Zn$_2$Cd$_2$SeTe$_3$ (space group R3m, rhombohedral) was studied in SevenNet-l3i5 (machine-learned potential), where its lowest zone-center optical phonon frequency (negative if imaginary) equals 26.60 cm-1.

Within GGA-PBE, ordered ZnS0.25Se0.25Te0.5 (space group Cm, #8) is found to have a lowest zone-center optical phonon frequency (negative if imaginary) of 46.53 cm-1.

Within SevenNet-0 (machine-learned potential), Nb$_5$CN$_4$ (space group I4/m, tetragonal) is found to have a lowest zone-center optical phonon frequency (negative if imaginary) of -73.57 cm-1.

Within PET-OMat-S (machine-learned potential), magnesium germanium nitride (space group P3m1, trigonal) is found to have a lowest zone-center optical phonon frequency (negative if imaginary) of 142.5 cm-1.

Within MACE-MPA-0 (machine-learned potential), InAlBAs3 (space group P3m1, trigonal) is found to have a lowest zone-center optical phonon frequency (negative if imaginary) of 46.86 cm-1.

Within MACE-MPA-0 (machine-learned potential), ordered Cd$_{0.2}$Zn$_{0.8}$S (space group R3m, rhombohedral) is found to have a lowest zone-center optical phonon frequency (negative if imaginary) of 38.42 cm-1.

Al$_2$Cu$_2$Pt (space group C2/m, monoclinic) was studied in EAM (force field), where its lowest zone-center optical phonon frequency (negative if imaginary) equals 109.7 cm-1.

Within PET-OMat-S+D3(BJ) (machine-learned potential), Sn$_3$ZrS$_8$ (space group P2/m, monoclinic) is found to have a lowest zone-center optical phonon frequency (negative if imaginary) of 47.84 cm-1.